Calculated properties

Mn_3 on α-cristobalite SiO2(101) with 4.9 F/nm² (unreacted on the surface) was studied in PBEsol (remark: the same calculation in r2SCAN+rVV10 missed its lab check; the flat form isn't level), where its energy of the non-flat (heaped or upright) geometry referenced to the flat-lying geometry equals -1.34 eV.

A surface Hf atom (bonded to 6 O, and to F of the adsorbate; 1.1 Å below the adsorbate-free surface's top heavy atom; Hf-O 1.97 to 2.62 Å, Hf-adsorbate F 2.16 Å) beside reacted hexafluorobutadiene (split into C4F4 (on Hf and O) and 2 × F (on Hf)) on bare monoclinic HfO2(001) (coverage 0.95 per nm²) was studied in PBEsol ΔSCF on r2SCAN+rVV10 geometries (remark: its lab check passed, but had no case like this; the surface is metastable, as it has a lower form; other products may be lower; less sure for a transition metal in a compound), where its ΔBE(Hf 4f7/2) vs. the substrate peak equals -0.26 eV.